r2SCAN run on RuIrSi4 [R-3m] finished: density of states N(E) averaged over approximately E_F ± 0.2 eV = 0.366 states/eV per atom